Simulation summary

[r2SCAN] VMoN2 [P-3m1, No. 164], +3% strain applied along the [0001] axis: lattice parameter along the a axis = 2.786 Å, c lattice constant = 5.633 Å, ρ_calc = 7.672 g/cm^3, mean nearest-neighbor separation = 2.108 Å, shortest V nearest-neighbour distance = 2.077 Å, longest center-to-vertex distance in the V coordination polyhedron = 2.077 Å
[optB88-vdW] ordered CrP0.5As0.5 [P-6m2, No. 187], at p = 6 GPa: magnetization M = 1.02 μB per atom